Formula, Symmetry, System, experiment, Functional, Remark, Result
CrB4, Pnnm, "(001) surface, 8.5 Å film", -, r²SCAN+rVV10, -, net magnetic moment 0.1 μB/atom
Ga₂AsSb, Pmn2₁, "(100)-oriented surface, 10.4 Å film", "bulk GaAs0.5Sb0.5 (alloy, F-43m): band gap = 0.81 eV", DFT (PBEsol), -, calculated band gap 0.6 eV
Cs₂NaTlF₆, Fm-3m, "O(F) center, 16.7% O", -, HSE06 hybrid DFT, -, net spin moment of the cell 1 μB; largest spin moment on one atom 0.971 μB
V₂MoAu, P4/mmm, "(110)-oriented surface, 6.6 Å film", -, r2SCAN meta-GGA, -, surface energy 2.2 J/m2
YNi2Al2, I4/mmm, -, -, r2SCAN meta-GGA, -, lattice constant a 3.978 Å; lattice constant c 10.19 Å; density 5.358 g/cm³; mean distance to the nearest neighbour 2.508 Å; shortest distance between two atoms 2.324 Å
W5As4, -, "(110) film, about 14 Å thick", -, rev-vdW-DF2, -, density of states within about 0.2 eV of the Fermi level 0.572 states/eV per atom
D03 Fe₃Si, -, "Ta(Fe) center (next to 4 Fe and 4 Si), 1 in 24", -, DFT (PBEsol), -, density of states within about 0.4 eV of the Fermi level 0.806 states/eV per atom; spin polarisation near the Fermi level 11.67 %; net spin moment of the cell 36.29 μB; largest spin moment on one atom 2.513 μB
CaLa2Ru, C2/m, "(100) surface, 12.6 Å film", -, r2SCAN meta-GGA, -, surface energy 0.4 J/m2
Sr₂PtNi₃Sb₄, P-4m2, "V(Ni)⁰ center (4-fold site), 30-atom cell", -, DFT (PBEsol), -, density of states within about 0.4 eV of the Fermi level 0.526 states/eV per atom
TiV4W, F-43m, "Nb substituting for W, 1 in 4", -, r2SCAN meta-GGA, -, substitution energy 0.3 eV
LaCoNi, P-6m2, "Coᵢ⁰ center, 24-atom cell", -, HISS, -, spin polarisation near the Fermi level -4.90 %; net spin moment of the cell 15.87 μB; largest spin moment on one atom 1.900 μB
FeNiZn₂, P4mm, "Fe(Zn)⁰ center (next to 4 Ni and 8 Zn), 32-atom cell", -, r2SCAN meta-GGA, doubtful, net spin moment of the cell 29.51 μB
MgCdIn₄O₈, R3m, "V(In)⁰ center (4-fold site), 28-atom cell", -, mTASK, -, net spin moment of the cell 3 μB; largest spin moment on one atom 0.568 μB
Cd₂Al₈As₇PS₂, Pm, -, -, HSE06 hybrid DFT, -, onset of strong absorption (10 per μm) 3.604 eV; reflectance at 589 nm 24.04 %; refractive index at 589 nm 2.924; extinction coefficient at 589 nm 0.000; refractive index at 193 nm 1.928; extinction coefficient at 193 nm 2.626
Si11C, P3m1, "As substituting for Si (site 4 of 11), 2.27% As", -, r2SCAN meta-GGA, -, lattice constant a 3.727 Å; lattice constant c 18.53 Å; mean distance from the doped site to its 4 nearest neighbours 2.396 Å; change in volume per atom 0.325 %
HPbOI, C2/m, "Fᵢ⁰ center, 32-atom cell", -, rVV10, "doubtful: the cell, or its vacuum, may be too small for this result", calculated widest gap near the Fermi level 1.020 eV
V2AlC MAX phase, P63/mmc, -, -, HISS, -, density of states within about 0.4 eV of the Fermi level 0.380 states/eV per atom
ZrCoGe, Pnma, "(001) surface, 14.3 Å film", -, DFT (PBEsol), -, density of states within about 0.2 eV of the Fermi level 0.874 states/eV per atom
Fe₅Co₆Ge, Immm, -, -, r2SCAN meta-GGA, -, lattice constant a 4.028 Å; lattice constant b 5.675 Å; lattice constant c 12.10 Å
SnGe₂STe₂, Pm, "Li(Sn) center (next to 3 S and 3 Te), 1 in 4", -, HSE06 hybrid DFT, -, calculated widest gap near the Fermi level 0.451 eV; calculated gap between filled and empty levels 0.000 eV
InGa₅Sb₆, P-4m2, "Hg(Ga) center (site 3 of 3), 1 in 10", -, MS0, doubtful: it includes the strain energy of another functional's geometry, substitution energy 0.5 eV
Mo3WCr9, R3m, -, -, DFT (PBEsol), -, formation energy 0.1 eV/atom
Ir₃RhSi₄, Pm, "Irᵢ⁰ center, 32-atom cell", -, r2SCAN meta-GGA, doubtful: a label or description may not fit the structure that was computed, density of states within about 0.4 eV of the Fermi level 0.316 states/eV per atom
Cs2UO4, I4/mmm, "(100) surface, 4.4 Å film", -, DFT (PBEsol), -, surface energy 0.5 J/m2